Simulation summary

Calculations on a BaAl2Te4(100) slab (I422) (12.7 Å thick) with PBEsol yield an ionization potential of 5.4 eV.
Calculations on Mg3Au (P6_3/mmc) with AM05 yield a DOS near EF (about ±0.2 eV) of 0.309 states/eV per atom.
With PBE, we obtain for a PbSnTe3(11-20) slab (R3m) (4.3 Å thick) an E_vac − E_CBM of 4.7 eV.
With r2SCAN, we obtain for the (110) surface of AlSb (F-43m) (10.9 Å film) a computed lowest direct bandgap of 1.455 eV. Experimentally, bulk AlSb (F-43m) has a smallest direct gap of 2.15 eV.